Formula & System & Functional & Remark & Lowest helium ion kinetic energy that can impart the threshold recoil [eV] & Lowest neon ion kinetic energy that can impart the threshold recoil [eV] & Lowest argon ion kinetic energy that can impart the threshold recoil [eV] & Lowest krypton ion kinetic energy that can impart the threshold recoil [eV] & Lowest xenon ion kinetic energy that can impart the threshold recoil [eV] & Minimum incident electron energy to transfer the threshold recoil energy [keV] \\
\hline
GaAs(100)-(2×2), ending in As dimers with one H each & recoil ejection of H from the surface, kick along the outward normal to the H atom, which has 1 H-As bond to the surface and is outermost, 1.28 nm² cell at 0 K & r2SCAN molecular dynamics & not checked against measurements; from the kinematics of one elastic head-on hit from behind, so not a sputtering threshold & 4.92 & 17.5 & 33.0 & 67.4 & 105 & 1.45 \\